First-principles data

[SevenNet-l3i5 (machine-learned potential)] Ca₃AuSn₂ (P4/mmm): heat of formation = -0.69 eV atom⁻¹
[SevenNet-l3i5 (machine-learned potential)] Ag5Si (P-62m): heat of formation = 0.10 eV atom⁻¹
[r2SCAN meta-GGA] Cu₂HgGeS₂Te₂ (Fmm2): heat of formation = -0.22 eV atom⁻¹
[HSE06 hybrid DFT] Zr₂AgAl₃ (R-3m): heat of formation = -0.49 eV atom⁻¹
[mBEEF] Au₂HgGeTe₄ (I-42m): heat of formation = -0.18 eV atom⁻¹
[PET-OMat-S (machine-learned potential)] Ag₂SiS₃ (C2/c): heat of formation = -0.30 eV atom⁻¹
[DFT (PBEsol)] MgPbF₆ (R-3): heat of formation = -2.52 eV atom⁻¹
[DFT (PBEsol)] arsenopyrite-type RuSbTe: heat of formation = -0.34 eV atom⁻¹
[RPA@r²SCAN] Au₃N (gold(I) nitride) (Pm-3m): heat of formation = 0.93 eV atom⁻¹
[r²SCAN+rVV10] MgPd₅Al₄ (P4/mmm): heat of formation = -0.87 eV atom⁻¹
[r²SCAN+D3(BJ)-ATM] Zn₆SSeTe₄ (P3m1): heat of formation = -0.62 eV atom⁻¹
[DFT (PBEsol)] Cu₃SbS₂Te₂ (Cmm2): heat of formation = 0.01 eV atom⁻¹
[r2SCAN meta-GGA] LaHfNi₂ (Amm2): heat of formation = -0.24 eV atom⁻¹
[DFT-LDA] HfAuAg2 (I4/mmm) (remark: doubtful: it includes the strain energy of another functional's geometry): heat of formation = -0.19 eV atom⁻¹
[DFT (PBEsol)] CsPbIrH₆ (P3m1): heat of formation = -0.19 eV atom⁻¹
[r2SCAN meta-GGA] LaAgTe₂ (P2₁2₁2₁): heat of formation = -1.18 eV atom⁻¹
[r²SCAN+D3(BJ)] Zr2S3Se (P3m1): heat of formation = -1.59 eV atom⁻¹
[optB86b-vdW] TiAgZnSn (P4mm): heat of formation = -0.10 eV atom⁻¹
[DFT-LDA] ZrMoSi4C6 (Pmm2) (remark: doubtful: it includes the strain energy of another functional's geometry): heat of formation = -0.01 eV atom⁻¹
[r2SCAN meta-GGA] NaGaGeO4 (I-4): heat of formation = -2.00 eV atom⁻¹
[HSE06 hybrid DFT] ordered Ta₀.₂₅Nb₀.₇₅Mo (Pmmm): heat of formation = -0.16 eV atom⁻¹
[r²SCAN+D3(BJ)] SrS₃ (strontium trisulfide) (Aea2): heat of formation = -1.32 eV atom⁻¹
[WC] BaMg₂As₂ (I4/mmm) (remark: doubtful: it includes the strain energy of another functional's geometry): heat of formation = -0.93 eV atom⁻¹
[DFT (PBEsol)] YSc3O6 (R-3): heat of formation = -3.53 eV atom⁻¹
[DFT (PBEsol)] InGaAlSb₃ (Imm2): heat of formation = -0.09 eV atom⁻¹
[RPA@r²SCAN] Ca₂BiSbO₆ (R-3): heat of formation = -2.23 eV atom⁻¹
[TM] CaNi₂SiAs (I4mm): heat of formation = -0.70 eV atom⁻¹
[PET-OMat-S (machine-learned potential)] ordered Mg₀.₅Cd₀.₂₅Hg₀.₂₅Se (I-42m): heat of formation = -0.82 eV atom⁻¹
[MACE-MPA-0 (machine-learned potential)] Al₄NPBi₂ (Pm) (remark: doubtful: it relaxed to a cell whose proportions differ from the given one's by over 8%): heat of formation = -0.24 eV atom⁻¹
[optB86b-vdW] Ga₃BNAs₃ (Amm2) (remark: doubtful: it includes the strain energy of another functional's geometry): heat of formation = -0.15 eV atom⁻¹
[DFT-LDA] ordered Ba₂Si₀.₂₅Ge₀.₇₅O₄ (Pm) (remark: doubtful: it includes the strain energy of another functional's geometry): heat of formation = -2.94 eV atom⁻¹
[DFT-LDA] ordered Hg₀.₅Zn₀.₅S₀.₇₅Te₀.₂₅ (P3m1): heat of formation = -0.43 eV atom⁻¹